| compound | system | method | remark | energy difference between the polarities (polarized up minus down) [J/m²] |
|---|---|---|---|---|
| RuO2/o-Hf0.5Zr0.5O2/RuO2 stack in short circuit ((001)-oriented Pca2_1 film, O-terminated (100) electrodes) | 8 cation planes thick, ordered alloy, rutile RuO2 strained to fit the film, abrupt single-domain model, polarization counted from cubic fluorite, with 1 O removed for each outermost cation at its top interface | PBEsol with a finer k-mesh on r2SCAN+rVV10 geometries | not checked against measurements; an electrode reconstructed; an energy is sensitive to spin | 0.27 |
| shorted capacitor of polar (Pca21) Hf0.5Zr0.5O2 (001) on Ti-ended TiN(111) and under Nb-ended NbN(111) | 8 cation planes thick, ordered alloy, rock-salt TiN and rock-salt NbN strained to fit the film, abrupt single-domain model, polarization counted from cubic fluorite | LDA on r2SCAN+rVV10 geometries | not checked against measurements; an electrode reconstructed | -0.36 |
| shorted FeCAP made of (001)-oriented Pca21 Hf0.5Zr0.5O2 and Mo(110) electrodes | 8 cation monolayers, chemically ordered alloy, epitaxially strained bcc Mo, ideal abrupt monodomain, nonpolar reference cubic fluorite, Ta substituted for the electrode metal in the plane next to the film at the top interface | PBEsol with a finer k-mesh on r2SCAN+rVV10 geometries | not checked against measurements | 0.31 |
| TiN/o-Hf0.5Zr0.5O2/TiN stack in short circuit ((001)-oriented Pca2_1 film, Ti-terminated (111) electrodes) | 8 cation planes thick, ordered alloy, rock-salt TiN strained to fit the film, abrupt single-domain model, polarization counted from cubic fluorite, with 1/2 H added for each outermost cation at its top interface | spin-polarized r2SCAN+rVV10 on geometries relaxed without spin | not checked against measurements | -0.02 |